A (001) film of TiCu (about 12 Å thick) was studied in DFT (PBE), where its average DOS within approximately ±0.2 eV of the Fermi level equals 1.162 states/eV per atom.
Within DFT-LDA, body-centered cubic K is found to have an average DOS within approximately ±0.2 eV of the Fermi level of 0.663 states/eV per atom and an average v_F of 8.673 10⁵ m/s.
Within r²SCAN+D3(BJ), tetragonal SnO is found to have an average DOS within approximately ±0.2 eV of the Fermi level of 0.028 states/eV per atom.
Within rev-vdW-DF2, the (10-10) surface plane of Ti [P6/mmm] (14.5 Å thin film) is found to have an average DOS within approximately ±0.2 eV of the Fermi level of 1.212 states/eV per atom.
CrZrN2 [P4/mmm] was studied in DFT (PBE), where its average DOS within approximately ±0.2 eV of the Fermi level equals 0.349 states/eV per atom, its average v_F equals 5.833 10⁵ m/s, its spin polarization near the Fermi level equals 16.02 % and its largest on-site spin moment equals 2.692 μ_B.
The (010) surface plane of CuAl3 [C2/m] (8.3 Å thin film) was studied in PW91 (remark: doubtful), where its average DOS within approximately ±0.2 eV of the Fermi level equals 0.351 states/eV per atom.
Within DFT (PBEsol), the (010) surface plane of ordered Hf0.5Ti0.5Si [Pmc21] (15.3 Å thin film) is found to have an average DOS within approximately ±0.2 eV of the Fermi level of 0.601 states/eV per atom.
The (11-20) surface of Ti2N [R-3m] (4.5 Å film) was studied in DFT (PBE), where its average DOS within approximately ±0.2 eV of the Fermi level equals 1.061 states/eV per atom.
The (001) surface plane of rocksalt ScSe (10.8 Å thin film) was studied in r2SCAN meta-GGA, where its average DOS within approximately ±0.2 eV of the Fermi level equals 0.585 states/eV per atom.
Within r²SCAN+SOC, PdIr [R-3m] is found to have an average DOS within approximately ±0.2 eV of the Fermi level of 1.168 states/eV per atom and an average v_F of 3.949 10⁵ m/s.
The (010) surface plane of CoWP [Pnma] (5.6 Å thin film) was studied in DFT (PBE), where its average DOS within approximately ±0.2 eV of the Fermi level equals 0.947 states/eV per atom.
Within DFT (PBEsol), the (010) surface plane of PtPdSi2 [Pmc21] (12.0 Å thin film) is found to have an average DOS within approximately ±0.2 eV of the Fermi level of 0.482 states/eV per atom.
The (100) surface of BaMgGe [P4/nmm] (6.9 Å film) was studied in DFT (PBE), where its average DOS within approximately ±0.2 eV of the Fermi level equals 0.480 states/eV per atom.
Within DFT (PBE), the (100) surface plane of Hf2Zr2AuCu [C2/m] (22.5 Å thin film) is found to have an average DOS within approximately ±0.2 eV of the Fermi level of 0.937 states/eV per atom.
Within DFT (PBEsol), the (11-20) surface plane of MnNiSeTe [P3m1] (3.9 Å thin film) (remark: doubtful) is found to have an average DOS within approximately ±0.2 eV of the Fermi level of 0.657 states/eV per atom, a spin polarization near the Fermi level of 77.42 % and a largest on-site spin moment of 3.950 μ_B.
Within r2SCAN meta-GGA, a (100) slab of K5Ba2Sb3 (slab thickness of about 9 Å, indexed in the ordered cell, K atoms nearest the surface replaced with Rb) is found to have an average DOS within approximately ±0.2 eV of the Fermi level of 0.220 states/eV per atom.
The (10-10) surface plane of RuIr [P-3m1] (7.0 Å thin film) was studied in DFT (PBE), where its average DOS within approximately ±0.2 eV of the Fermi level equals 1.214 states/eV per atom.
A (001) slab of Pb (≈7 Å thick, Pb → Bi substitution at the outermost Pb sites) was studied in r2SCAN meta-GGA, where its average DOS within approximately ±0.2 eV of the Fermi level equals 0.597 states/eV per atom.
Within DFT (PBEsol), the (110) surface plane of HfTaC2 [P4/mmm] (9.0 Å thin film) is found to have an average DOS within approximately ±0.2 eV of the Fermi level of 0.210 states/eV per atom.
Ti2HfCN2 [I4/mmm] was studied in RPBE, where its average DOS within approximately ±0.2 eV of the Fermi level equals 0.364 states/eV per atom.
Within DFT (PBE), the (11-20) surface plane of NiCu2Al4 [R3m] (5.5 Å thin film) (remark: doubtful) is found to have an average DOS within approximately ±0.2 eV of the Fermi level of 0.552 states/eV per atom.
Within DFT-LDA, MgSn [Pmmn] is found to have an average DOS within approximately ±0.2 eV of the Fermi level of 0.467 states/eV per atom.
Within DFT (PBE), the (11-20) surface of Al3N2As [P3m1] (9.8 Å film) is found to have an average DOS within approximately ±0.2 eV of the Fermi level of 0.058 states/eV per atom.
Within DFT (PBEsol), the (001) surface of C49 TiSi2 [Cmcm] (3.6 Å film) is found to have an average DOS within approximately ±0.2 eV of the Fermi level of 0.707 states/eV per atom.
Within DFT-LDA, Cu2Al3 [P-3m1] is found to have an average DOS within approximately ±0.2 eV of the Fermi level of 0.291 states/eV per atom.
TaWN2 [Imm2] was studied in DFT (PBEsol), where its average DOS within approximately ±0.2 eV of the Fermi level equals 0.339 states/eV per atom and its average v_F equals 5.607 10⁵ m/s.
A 2D slab of Fe2AsCl [P4mm] (number of layers: 2) was studied in DFT-LDA, where its average DOS within approximately ±0.2 eV of the Fermi level equals 0.480 states/eV per atom, its spin polarization near the Fermi level equals 42.98 % and its largest on-site spin moment equals 2.326 μ_B.
Within DFT (PBE), MoRuN2 [P63/mmc] is found to have an average DOS within approximately ±0.2 eV of the Fermi level of 0.762 states/eV per atom.
The (110) surface plane of Mo6C5 [C2/m] (4.4 Å thin film) was studied in DFT (PBEsol), where its average DOS within approximately ±0.2 eV of the Fermi level equals 0.791 states/eV per atom.
The (11-20) surface plane of TiAl [P-6m2] (7.2 Å thin film) was studied in r2SCAN meta-GGA, where its average DOS within approximately ±0.2 eV of the Fermi level equals 0.744 states/eV per atom.
FeCoSi4 [R-3m] was studied in DFT-LDA, where its average DOS within approximately ±0.2 eV of the Fermi level equals 0.601 states/eV per atom.
The (11-20) surface plane of AgAl [R-3m] (13.3 Å thin film) was studied in r²SCAN+SOC, where its average DOS within approximately ±0.2 eV of the Fermi level equals 0.381 states/eV per atom.